| formula | space group | functional | result |
|---|---|---|---|
| VRhNiZn | P4mm | DFT (PBEsol) | elastic constant C$_{13}$ 180.7 GPa; elastic constant C$_{33}$ 237.0 GPa; elastic constant C$_{44}$ 122.9 GPa; Hill-averaged Poisson ratio 0.331; aggregate compressional wave velocity V$_{P}$ 5.748 km/s; v$_{t}$ (polycrystal) 2.892 km/s |
| Fe$_{4}$Rh$_{5}$Cu | P4/mmm | DFT (PBEsol) | elastic constant C$_{13}$ 177.9 GPa; elastic constant C$_{33}$ 298.9 GPa; elastic constant C$_{44}$ 119.3 GPa; largest on-site spin moment 3.231 μ_B; Hill-averaged Poisson ratio 0.323; aggregate compressional wave velocity V$_{P}$ 5.705 km/s |
| MnCo$_{3}$Ga$_{4}$ | P4/mmm | DFT (PBEsol) | elastic constant C$_{13}$ 155.4 GPa; elastic constant C$_{33}$ 195.2 GPa; elastic constant C$_{44}$ 120.1 GPa; largest on-site spin moment 2.391 μ_B; Hill-averaged Poisson ratio 0.306; aggregate compressional wave velocity V$_{P}$ 5.616 km/s |
| RbKNaSb | P$\bar{3}$m1 | DFT (PBEsol) | elastic constant C$_{13}$ 6.73 GPa; elastic constant C$_{33}$ 23.89 GPa; elastic constant C$_{44}$ 7.86 GPa; Hill-averaged Poisson ratio 0.233; aggregate compressional wave velocity V$_{P}$ 3.023 km/s; v$_{t}$ (polycrystal) 1.783 km/s |
| Mo$_{2}$Ru$_{3}$Ni | P$\bar{6}$m2 | DFT (PBEsol) | elastic constant C$_{13}$ 186.5 GPa; elastic constant C$_{33}$ 504.4 GPa; elastic constant C$_{44}$ 111.7 GPa; largest on-site spin moment 0.133 μ_B; Hill-averaged Poisson ratio 0.318; aggregate compressional wave velocity V$_{P}$ 6.272 km/s |
| BaMoF$_{6}$ | R$\bar{3}$ | DFT (PBEsol) | elastic constant C$_{13}$ 25.30 GPa; elastic constant C$_{33}$ 34.60 GPa; elastic constant C$_{44}$ 30.61 GPa; largest on-site spin moment 1.232 μ_B; Hill-averaged Poisson ratio 0.293; aggregate compressional wave velocity V$_{P}$ 3.773 km/s |
| YBiO$_{2}$I$_{2}$ | P4mm | rVV10 | elastic constant C$_{13}$ 17.03 GPa; elastic constant C$_{33}$ 34.59 GPa; elastic constant C$_{44}$ 12.73 GPa; Hill-averaged Poisson ratio 0.255 |
| MgCd$_{3}$Zn$_{2}$S$_{6}$ | P31m | DFT (PBEsol) | elastic constant C$_{13}$ 45.80 GPa; elastic constant C$_{33}$ 111.9 GPa; elastic constant C$_{44}$ 18.49 GPa; Hill-averaged Poisson ratio 0.353; aggregate compressional wave velocity V$_{P}$ 4.688 km/s; v$_{t}$ (polycrystal) 2.235 km/s |
| Cs4RbCuSb2 | R-3m | DFT (PBEsol) | elastic constant C$_{13}$ 4.02 GPa; elastic constant C$_{33}$ 36.69 GPa; elastic constant C$_{44}$ 2.91 GPa; Hill-averaged Poisson ratio 0.365; aggregate compressional wave velocity V$_{P}$ 2.084 km/s; v$_{t}$ (polycrystal) 0.962 km/s |
| Pd$_{4}$NiPt$_{4}$ | I4/mmm | DFT (PBEsol) | elastic constant C$_{13}$ 205.1 GPa; elastic constant C$_{33}$ 295.1 GPa; elastic constant C$_{44}$ 93.17 GPa; highest Γ-point phonon frequency of the simulation cell 202.0 cm⁻¹; largest on-site spin moment 0.829 μ_B; mixing enthalpy with respect to I4/mmm Pd$_{4}$Ni$_{5}$ and I4/mmm Pd$_{4}$Pt$_{5}$ -8.204 meV per atom |
| Co4PtNi15 | P4/mmm | DFT (r2SCAN) | elastic constant C$_{13}$ 183.7 GPa; elastic constant C$_{33}$ 304.9 GPa; elastic constant C$_{44}$ 149.3 GPa; largest on-site spin moment 2.052 μ_B; Hill-averaged Poisson ratio 0.298 |
| BaAu$_{2}$Sn | R$\bar{3}$m | DFT (PBEsol) | elastic constant C$_{13}$ 36.98 GPa; elastic constant C$_{33}$ 62.23 GPa; elastic constant C$_{44}$ 17.68 GPa; Hill-averaged Poisson ratio 0.338; aggregate compressional wave velocity V$_{P}$ 2.764 km/s; v$_{t}$ (polycrystal) 1.367 km/s |